First-principles data

1. celestine (strontium sulphate): r²SCAN+rVV10 energy required to separate the solid into free neutral atoms 5.22 eV per atom
2. Li₂SO₄·H₂O (No. 4): r²SCAN+rVV10 energy required to separate the solid into free neutral atoms 4.30 eV per atom
3. half-Heusler CoSnTi, geometry optimized with r2SCAN: RPA energy required to separate the solid into free neutral atoms 4.35 eV per atom
4. Au₃Hf (No. 59), geometry optimized with r2SCAN: RPA energy required to separate the solid into free neutral atoms 4.51 eV per atom
5. dimorphite (tetraarsenic trisulfide) (No. 62): r²SCAN+rVV10 energy required to separate the solid into free neutral atoms 3.19 eV per atom
6. Ru₃Sn₇ (No. 229): r2SCAN meta-GGA energy required to separate the solid into free neutral atoms 4.34 eV per atom
7. orthorhombic potassium cyanide (No. 59), geometry optimized with r2SCAN: AFQMC energy required to separate the solid into free neutral atoms 4.83 eV per atom
8. chalcopyrite lithium gallium ditelluride: r²SCAN+rVV10 energy required to separate the solid into free neutral atoms 3.13 eV per atom